When pseudowollastonite-type strontium metasilicate is calculated with r²SCANh, the calculated bandgap is 6.21 eV.